Computed values

orthorhombic RaAuAmSe₃ in #63 / r2SCAN+rVV10 / EFG asymmetry parameter η at the Ra site: 0.59 / Vzz(Au): -8.51 ×10²¹ V/m² / EFG asymmetry parameter η at the Au site: 0.62 / magnitude of CQ(Au): 113 MHz / highest NQR transition frequency for Au: 59.8 MHz
Sr2AuZn4Sn3 in P-4m2 / r2SCAN / Vzz(Au): -7.66 ×10²¹ V/m² / EFG asymmetry parameter η at the Au site: 0.00
film of a-ScO₀.₉₁N₀.₃₉ on gallium nitride / r2SCAN (remark: a learned potential made the glass) / density of the insulating layer: 3.646 g/cm^3 / high-frequency dielectric constant of the insulator: 5.119
tetragonal Sr₂PtGa₇ in #115 / r2SCAN / Vzz(Pt): -8.37 ×10²¹ V/m² / EFG asymmetry parameter η at the Pt site: 0.00
orthorhombic LaIr₂Zn₅ in #71, Mössbauer signal from 193Ir nuclei / r2SCAN / quadrupole splitting ΔEQ of Ir: 0.90 mm/s / Vzz(Ir): 5.51 ×10²¹ V/m² / EFG asymmetry parameter η at the Ir site: 0.58
ziesite (Cu₂V₂O₇), at 300 kelvin / r2SCAN / 100 × τ_4ph⁻¹/τ_total⁻¹ for heat-carrying modes: 14 / percentage contribution of tunneling to thermal conductivity: 19
Bi2O2(SO4) in C2/c, Ni on Bi's site / r2SCAN with HSE06 band edges / (2-/3-) CTL below the CBM: 0.56 eV
trigonal Mn₂Fe₇ in #164 / r2SCAN / second-order elastic constant C13: 58.4 GPa / second-order elastic constant C44: 55.3 GPa
cubic NiIn₄ in #229 / r2SCAN / E_hull: 55 meV atom⁻¹
AuSeO3 in P-1, Cl on O's site, site 2i at 0.39 0.06 0.82 / DD-RSH-CAM / (0/-) CTL above the VBM: 2.03 eV / (0/-) CTL below the CBM: 1.14 eV
Ta3Nb2Au2 in P-1 / r2SCAN / magnitude of CQ(Au): 146 MHz / highest NQR transition frequency for Au: 78.1 MHz
hexagonal NbFeGa in #189 / r2SCAN+SOC / magnetocrystalline anisotropy constant: -0.54 MJ/m³ / magnetocrystalline anisotropy (MCA): -0.15 meV per magnetic atom
tetragonal SrB₂C₂ in #140, p-type carriers / HSE06+SOC / Seebeck coefficient S at room temperature and doping concentration 1e+18 cm⁻³: 552 μV K⁻¹ / Seebeck coefficient S at room temperature and doping concentration 1e+19 cm⁻³: 356 μV K⁻¹ / Seebeck coefficient S at room temperature and doping concentration 1e+20 cm⁻³: 173 μV K⁻¹ / Seebeck coefficient S at room temperature and doping concentration 1e+21 cm⁻³: 60 μV K⁻¹
orthorhombic PaCoAu in #63, Mössbauer signal from 197Au nuclei / r2SCAN / quadrupole splitting ΔEQ of Au: -2.17 mm/s / Vzz(Au): -20.4 ×10²¹ V/m² / EFG asymmetry parameter η at the Au site: 0.02
tetragonal AuAs₃Te₄ in #139 / r2SCAN+rVV10 / Vzz(Au): 0.86 ×10²¹ V/m² / EFG asymmetry parameter η at the Au site: 0.00 / magnitude of CQ(Au): 11.3 MHz / highest NQR transition frequency for Au: 5.67 MHz
orthorhombic AgAuTe₂ in #71, Mössbauer signal from 197Au nuclei / r2SCAN+rVV10 / quadrupole splitting ΔEQ of Au: 2.23 mm/s / Vzz(Au): 20.7 ×10²¹ V/m² / EFG asymmetry parameter η at the Au site: 0.31
triclinic Mn(CO₃)(O₂) in #1 / r2SCAN+U+rVV10 / formation energy: -1.21 eV atom⁻¹
tetragonal ordered CoGa₀.₅Al₀.₅ in #123 / r2SCAN+SOC / m_orb(Co) for M ∥ c: 0.020 μ_B / Co orbital moment for magnetization along the a axis: 0.025 μ_B
monoclinic Rb₂TcS₃ in #12 / r2SCAN+rVV10 / dNN(Tc–S): 2.21 Å / dNN(Rb–S): 3.25 Å
Ca5CuAu2 in Pbam / r2SCAN / Vzz(Au): 3.60 ×10²¹ V/m² / EFG asymmetry parameter η at the Au site: 0.64
MnCo2GaN in P4/mmm / r2SCAN+SOC / m_orb(Mn) for M ∥ c: 0.022 μ_B / m_orb(Co) for M ∥ c: 0.016 μ_B / m_orb(Ga) for M ∥ c: -0.002 μ_B / Mn orbital moment for magnetization along the a axis: 0.010 μ_B
Mn3In2O8 in P-1 / r2SCAN+U / Vzz(In): -7.17 ×10²¹ V/m² / EFG asymmetry parameter η at the In site: 0.35 / magnitude of CQ(In): 134 MHz / highest NQR transition frequency for In: 22.1 MHz
BaO-terminated barium titanate (001) (cubic perovskite type)/iridium(111) interface / r2SCAN+rVV10 / separation between the metal and substrate slabs: 3.34 Å
cubic Cu₂Hg₂SF₆ in #227 / r2SCAN / Vzz(Hg): -54.8 ×10²¹ V/m² / EFG asymmetry parameter η at the Hg site: 0.00